Simulation summary

4H-silicon carbide, substitutional tin on the silicon site, 4H polytype, hexagonal (h) Si site, neutral, 1e20 defects/cm³, averaged over directions by r2SCAN + T-matrix and Boltzmann transport (remark: this method missed its lab check) => kL (T = 200 K) 256 W/m·K, kL (T = 400 K) 127 W/m·K, kL (T = 600 K) 88.2 W/m·K
wurtzite AlN in P63mc, interstitial Ni, neutral, 1e20 defects/cm³, averaged over directions by HSE06 (partly with r2SCAN force constants) + T-matrix and Boltzmann transport (remark: the same calculation in r2SCAN missed its lab check) => kL (T = 200 K) 224 W/m·K, kL (T = 400 K) 119 W/m·K, kL (T = 600 K) 83.4 W/m·K